Calculated properties

1. a-InGaZnO4 cooled at a rate of 270 × 10¹² K/s, O atom (bonded to 3 Ga and 1 Zn; to 2 Ga without the defect; 3.39 Å from the defect) at an O vacancy holding one H (charge -1; as H on metal; the missing O was bonded to 1 In and 2 Ga; nearest metals Ga at 1.7 Å, Ga at 1.8 Å, In at 2.5 Å, Ga at 3.4 Å and Zn at 3.4 Å): DFT (r2SCAN) (remark: not checked against measurements; a learned potential made the glass; metals trap two of the electrons, and in HSE06 such forms are almost never as stable as charge +1; includes a lasting rearrangement of the glass; without the cell's charged background, about 0.2 eV higher per unit of positive charge; with the core hole its sign may differ) ΔE_B(O 1s, initial state) with respect to the pristine-film O average 0.20 eV, ΔE_B(O 1s, initial state) with respect to the same site in the defect-free cell 0.00 eV